Computed values

| formula | space group | functional | E_form [eV per atom] |
|---|---|---|---|
| potassium rhodium plutonium sulfide KRhPu2S4 | Cmcm, No. 63 | r²SCAN | -1.67 |